Compound & Symmetry & System & Functional & Remark & Result \\
\hline
Pt2Si (platinum silicide) & I4/mmm, tetragonal & 0.2 at% Si above stoichiometry & r²SCAN + transition-state theory with r²SCAN vibrations & this method missed its lab check on diffusion in compounds; a lower path may exist & Arrhenius activation energy of the basal-plane mass-transport diffusion coefficient of Pt (not the tracer coefficient) at 300 °C 0.74 eV; common logarithm of the basal-plane net-transport diffusivity (not the tracer value) of platinum in cm²/s at 100 °C -15.9; common logarithm of the basal-plane net-transport diffusivity (not the tracer value) of platinum in cm²/s at 300 °C -12.3; common logarithm of the basal-plane net-transport diffusivity (not the tracer value) of platinum in cm²/s at 400 °C -11.4; in-plane (basal) D0 for net mass transport of Pt, non-tracer 1e-06 cm²/s; ΔV* for Pt diffusion ⊥ c (net transport, not tracer) 0.43 atomic volumes \\
Pt2Al3 & P-3m1 & 0.2 at.% excess Pt & r²SCAN + transition-state theory with r²SCAN vibrations & this method missed its lab check on diffusion in compounds; a lower path may exist & Arrhenius activation energy of the c-axis mass-transport diffusion coefficient of Pt (not the tracer coefficient) at 300 °C 2.08 eV; base-10 logarithm of the net-transport diffusion coefficient of platinum along [001], as distinct from its tracer value, in cm²/s at 100 °C -35.4; base-10 logarithm of the net-transport diffusion coefficient of platinum along [001], as distinct from its tracer value, in cm²/s at 300 °C -25.5; base-10 logarithm of the net-transport diffusion coefficient of platinum along [001], as distinct from its tracer value, in cm²/s at 400 °C -22.8; Arrhenius pre-exponential term for net Pt transport diffusivity along [001], not tracer diffusivity 5e-08 cm²/s; activation volume for net-transport (non-tracer) diffusion of Pt along the c axis 2.41 atomic volumes \\